When VFe2B4 in Immm is calculated with DFT-r2SCAN, the shear modulus is 202 GPa and the Young's modulus is 474 GPa.

We ran DFT-r2SCAN on Al2CO in R-3m and found that its electronic permittivity by r2SCAN is 5.38.

We ran DFT-r2SCAN on ThCo2Ga3 in P6/mmm and found that its volume is 16.0 Å³/atom.

When the (102) surface of Zn3BeS4 in I-42m is calculated with r2SCAN+rVV10, the surface energy is 0.72 J/m2.

When Ca5Al2 in R-3m is calculated with DFT-r2SCAN, the formation energy is -0.16 eV/atom.

When the (150) surface of Ti2ZnN in Cmcm is calculated with r2SCAN+rVV10, the work function is 3.80 eV.

When barium dititanate in C2 is calculated with DFT-r2SCAN, the electronic permittivity by r2SCAN is 4.89.

When BaPd3Sn2 in P6mm is calculated with DFT-r2SCAN, the shear modulus is 27 GPa and the Young's modulus is 73 GPa.